Computed values

r2SCAN+rVV10 predicts that the etch step (*Si)(*SiH)2SiH + HF(g) + H2O(g) → (*SiH)2SiHF + *SiH + H2O(g) (HF breaking the Si-Si back bond, with H2O as the proton's relay) on H-Si(110) surface with each top Si atom singly terminated (1.25 nm² cell) has a change in outward dipole moment per cell after the reaction step and removal of any gaseous product, relative to the surface before the step of -0.08 e Å.